[PBEsol on HSE06 geometries] α-Al2O3 [#167], defect pair of a Hf substitutional on Al and a Zr substitutional on Al (HfAl–ZrAl), charge -1, spin 1/2, about C1 symmetry, nucleus: O with 3 Al at 1.83 to 2.12 Å and 1 Hf at 2.12 Å, 3.29 Å from the atom with the most spin: isotropic ¹⁷O hyperfine coupling a = -3.58 MHz, axial ¹⁷O hyperfine coupling b (A∥ = a + 2b) = -3.99 MHz, quadrupole coupling eQVzz/h of ¹⁷O = 2.55 MHz, net spin on the atom (in its Voronoi cell) = 0.048 electrons
[a collision-limit estimate on PBE0-D3(BJ)] gas-phase reaction Ir(C5Me5)(cod) → Ir(cod) + C5Me5, cod: 1,5-cyclooctadiene (remark: not checked against measurements): log10 of an upper bound on the high-pressure rate constant in s⁻¹ (200 °C) = -30.4, log10 of an upper bound on the high-pressure rate constant in s⁻¹ (300 °C) = -21.4, log10 of an upper bound on the high-pressure rate constant in s⁻¹ (400 °C) = -15.2
[DFT (LDA)] ZrO2:La (Pca2₁, 6.25% cation-site substitution, 1.56% of O sites vacant for charge balance), coherent with the (001) plane of the polar phase at 0% biaxial strain, in its own most stable orientation, one SQS supercell (Zr30La2O63) (remark: not checked against measurements): energy relative to the polar Pca21 film = 0.0 meV per formula unit
[r2SCAN+rVV10] dimerized Si0.5Ge0.5(100)-(2×1) with all dimer atoms singly capped by hydrogen, etch step F2(g) → F (on a further Si) + F (on the site's own Si), with the surface's Ge-Si (the named bond) parted, and Ge-H formed (the first reaction of F2 near the Si-Ge back bond of (*Ge)2(*GeH)SiH), near the site: one Ge that starts bonded to Si at 2.39, Si at 2.40, Si at 2.44 and Ge at 2.45 Å, 1.22 nm² cell (remark: one random arrangement of the alloy): change in the cell's outward dipole (with the products adsorbed, from the surface before the step) = -0.17 e Å
[LDA + Kubo-Greenwood on PBEsol geometries] Si1 Ti1 [#62], anti-site disordering, LRO parameter S = 0.75 (S = 1 ordered, S = 0 random), ferromagnetic starting moments, static lattice, direction-averaged, two-current model with spin channels in parallel (remark: not checked against measurements; spin mixing could raise it; may be somewhat high, as the method gives the perfect crystal a resistivity too; the host has few or slow carriers, so it may be off severalfold; the lattice partly rebuilt itself on relaxing; a cell changed shape, which a film might not allow; relaxed without spin): residual resistivity = 185 μΩ cm
[DFT-HSE06] Si vacancy near the interface in a HfO2/SiO2/Si0.5Ge0.5(001) stack, Si0.5Ge0.5 strained to Si, 7.4 Å into the Si0.5Ge0.5 from interface 1, the upper (001) face of Si0.5Ge0.5 against SiO2, site bonded to 4 Si (remark: one site in one model; the defect moves or rebonds away from this site; its rebonding leaves an atom further out short of a bond): net spin moment (charge state +1) = 1 μB, shortest distance across the vacancy, Si-Si (charge state +1) = 2.35 Å, largest Hirshfeld spin of one atom, on Ge (charge state +1) = 0.38 μB
[B3LYP-D4/C-PCM with 12 explicit outer waters] [Al(C3H2O4)3]3- in aqueous media, octahedral, singlet, ligand bound by 6 carboxyl O; ligand, in any protonation state: malonate: mean bond length from Al to the ligand's carboxyl O = 1.891 Å, number of hydrogen bonds donated to the outer waters = 0.00, number of hydrogen bonds accepted from the outer waters = 11
[r2SCAN+rVV10] a-SiO2 (4.1 Si-CH3/nm²), surface Si atom (bonded to 2 O and C, and to N of the adsorbate; 1.5 Å below the adsorbate-free surface's top heavy atom) beside adsorbed atomic N, adsorbate coverage of 0.69 per nm² (remark: one small patch, and a learned potential made the glass; at best metastable, as a reacted form is lower; a bond of the surface opens): shortest bond length Si-O = 1.60 Å, longest bond length Si-O = 1.66 Å, bond length Si-C = 1.83 Å, bond length Si-N (to the adsorbate) = 1.80 Å
[rev-vdW-DF2] solid Cu(C5H2F7N2)2 (C5H2F7N2 has SMILES N=C(C(F)=C([NH-])C(F)(F)F)C(F)(F)F), molecular solid crystallizing in P42/n, primitive cell containing 4 formula units (remark: this method missed its lab check on differences between like compounds): change in zero-point energy on sublimation = -1.8 kJ/mol
[ωB97M-V/SMD//B3LYP-D4] breaking of the Al-O bond in a cluster model of Al2O3, Al(OH)F(H2O)-OAl(OH)2(H2O), on reaction with HF in the aqueous phase, with 3 extra explicit water molecules and 1 M etchant, route where the new group first attaches to the metal (remark: this method missed its lab check; includes the metal's uptake of water; the metal may hold too few waters; forms with a further bridge, which can be much lower, were left out): electronic energy of the first transition state relative to the separated reactants (Al-F forms) = -86.0 kJ/mol
[r2SCAN ΔSCF on r2SCAN+rVV10 geometries] F-terminated m-HfO2(-111) (18.3 F nm⁻²), surface F atom (bonded to 2 Hf, and to Zr of the adsorbate; 0.4 Å below the adsorbate-free surface's top heavy atom; F-Hf 2.13 to 2.18 Å, F-adsorbate Zr 2.26 Å) beside intact adsorbed Zr(NMe2)4, adsorbate coverage of 0.76 per nm² (remark: its lab check passed, but had no case like this; the surface is metastable, as it has a lower form; a bond of the surface opens): core-level F 1s binding energy (from the vacuum level of the adsorbate-free surface, calibrated to one measured line) = 693.35 eV
[DFT-HSE06] 4H-SiC [#186], defect pair of a Cl substitutional on C and interstitial N (Cl_C–N_i), most stable configuration of each charge state (remark: not checked against measurements): change in formation energy at a hydrostatic volume change of -1.5% (charge 0) = 357 meV, change in formation energy at a hydrostatic volume change of +1.5% (charge 0) = -350 meV, change in formation energy at -2% biaxial strain in the (001) plane (charge 0) = 191 meV, change in formation energy at +2% biaxial strain in the (001) plane (charge 0) = -223 meV, change in formation energy at -1% strain under uniaxial stress along [100] in the most favourable orientation (charge 0) = 36 meV, change in formation energy at +1% strain under uniaxial stress along [100] in the most favourable orientation (charge 0) = -46 meV
[r2SCAN+rVV10] dimerized Ge(100)-(2×1) surface with one Cl per dimer atom, after 3.1 O/nm² are adsorbed, surface area of 1.28 nm² per cell (remark: a rebuilt layer, which a real surface needn't reach; this method missed its lab check on level shifts): shift of the vacuum level from the unmodified surface (against the potential deep in the slab) = 0.10 eV
[optB88-vdW on rev-vdW-DF2 geometries] clean hexagonal La2O3(0001) slab, ordered monolayer of the phosphonic acid C18H39O3P (R-PO(OH)2 → RPO3H* + H*, R = octadecyl, H* on a surface anion) (remark: this kind of calculation missed its lab check; at one density or more, protons moved, so the layer isn't quite the equation's product; at one density or more, includes a rearrangement of the surface): packing density with the lowest energy per molecule (out of 2.99, 3.74 and 4.99) = 2.99 molecules/nm²
[LAK on r2SCAN geometries] amorphous gallium zinc oxide with an atomic Ga:Zn ratio of 2:1, H atom (neighbours Ga at 1.63 Å (which has 4 O), Zn at 1.74 Å (3 O); nearest O at 2.62 and 2.67 Å) at an O vacancy holding one H (charge 0; as H on metal; the missing O was bonded to 2 Ga and 1 Zn; nearest metals Ga at 1.6 Å, Zn at 1.8 Å, Ga at 3.0 Å, Zn at 3.3 Å and Ga at 3.4 Å) (remark: not checked against measurements; a learned potential made the glass; this form is never the stable one in HSE06): isotropic ¹H hyperfine coupling = 1.2 MHz, principal ¹H hyperfine value (smallest in size) = -0.2 MHz, principal ¹H hyperfine value (middle in size) = 0.4 MHz, principal ¹H hyperfine value (largest in size) = 3.6 MHz
[ωB97M-V/SMD//B3LYP-D4] aqueous Si(OH)3-NHBH2 + HF + H3O⁺ reaction (Si–N cleavage, SiBN cluster model), 3 more waters included explicitly, 1 mol dm⁻³ etchant with its components already associated, proceeds associatively (remark: this method missed its lab check): electronic energy of the reactant complex relative to the separated reactants = -44.5 kJ/mol
[optB88-vdW//rev-vdW-DF2] reaction Ru(EtCp)(dmpd)* → Ru(cyclo[C(CH2CH3)CCHCHCH])(dmpd)* + H* on Ru(10-15) precovered with 5.9 CO per nm², 1.69 nm² cell, dmpd: 2,4-dimethylpentadienyl (remark: the same calculation in rev-vdW-DF2 missed its lab check on clean surfaces' barriers; the barrier may be too high, as the path starts above the reactants' lowest state; any barrier to entering the layer is left out): energy of the transition state relative to the gas-phase reactant = -1.97 eV
[DFT-r2SCAN] amorphous indium zinc oxide with an atomic In:Zn ratio of 1:1, O atom (bonded to 2 In and 2 Zn; 3.36 Å from the defect) at interstitial H (charge -1; as a hydroxyl; nearest metals In at 2.2 Å, Zn at 2.3 Å, Zn at 2.3 Å, Zn at 2.5 Å and Zn at 2.8 Å) (remark: such values missed their lab check; a learned potential made the glass; it may ionize in a larger cell; metals trap two of the electrons, and in HSE06 such forms are almost never as stable as charge +1): quadrupole coupling C_Q of ¹⁷O = 4.42 MHz, field-gradient asymmetry η = 0.27
[optB88-vdW//rev-vdW-DF2] the reaction SiH2Cl2* → SiHCl2* + H* on Si-terminated Mo3Si(110) precovered with 3.7 PF3 per nm², 1.35 nm² cell (remark: the same calculation in rev-vdW-DF2 missed its lab check on clean surfaces' barriers; the layer rearranges into a higher form than its reference, and a lower one may exist; an adsorbed state may be short-lived): activation barrier from the adsorbed reactant = 0.13 eV
[non-spin-polarized r2SCAN+rVV10//rev-vdW-DF2] reaction AlH3* + CuCl* → AlH3Cl* + Cu* on θ-CuAl2(101) (remark: the same calculation in rev-vdW-DF2 missed its lab check; these minima needn't be the lowest): forward barrier from the local minimum just before the transition state = 0.255 eV, reverse barrier from the local minimum just after the transition state = 0.005 eV
[PBEsol ΔSCF on r2SCAN+rVV10 geometries] NiSi(010) (clean surface, Pnma indexing, b = shortest axis), C atom (bonded to O and Cr; one of 5 alike) of intact adsorbed Cr(CO)6, adsorbate coverage of 0.89 per nm² (remark: not checked against measurements; the thin slab distorts; the surface is metastable, as it has a lower form; at best metastable, as a reacted form is lower; a charge-transfer final state, so the main line may lie higher): core-level C 1s binding-energy shift (relative to C bonded to O and Cr in gaseous Cr(CO)6, after adding the adsorbate-free surface's work function) = -2.73 eV
[LAK on r2SCAN geometries] In-Ga-Zn oxide (amorphous, 3:2:1 metal atomic ratio), In atom (bonded to 6 O; 3.93 Å from the defect) at interstitial H (charge -1; as a hydroxyl; nearest metals Ga at 2.4 Å, Ga at 2.5 Å, Zn at 2.5 Å, In at 2.7 Å and In at 2.7 Å) (remark: such values missed their lab check, which had only other elements; a learned potential made the glass; it may ionize in a larger cell; metals trap two of the electrons, and in HSE06 such forms are almost never as stable as charge +1): quadrupole coupling C_Q of ¹¹⁵In = 107 MHz
[r2SCAN ΔSCF on r2SCAN+rVV10 geometries] adsorbate-free Cu (111) facet, surface Cu atom (bonded to 9 Cu, and to Al of the adsorbate; level with the adsorbate-free surface's top heavy atom; one of 2 alike) beside the adsorbed product of the step AlCl3 → AlCl2* + Cl*, adsorbate coverage of 1.14 per nm² (remark: its lab check passed, but had no case like this; the product may have lower forms): core-level Cu 2p3/2 binding energy (from the Fermi level, calibrated to one measured line) = 932.99 eV, core-level Cu 2p3/2 binding-energy shift (relative to the substrate's own line) = 0.19 eV, initial-state part of the Cu 2p3/2 shift (relative to the substrate's own line) = 0.22 eV, final-state (screening) part of the Cu 2p3/2 shift (relative to the substrate's own line) = -0.03 eV
[HSE06 on r2SCAN geometries] amorphous indium zinc oxide with an atomic In:Zn ratio of 1:5, Zn atom (with a share of the trapped electrons; neighbours O at 1.85 and 2.10 Å; nearest metal Zn at 2.42 Å; 3.02 Å from the defect) at interstitial H (charge -1; as a hydroxyl; nearest metals Zn at 2.4 Å, Zn at 2.4 Å, In at 2.6 Å, Zn at 2.7 Å and In at 2.9 Å) (remark: such values missed their lab check; a learned potential made the glass; it may ionize in a larger cell; metals trap two of the electrons, and in HSE06 such forms are almost never as stable as charge +1; the sign means little, as η is near 1): quadrupole coupling C_Q of ⁶⁷Zn = -43.9 MHz, field-gradient asymmetry η = 0.96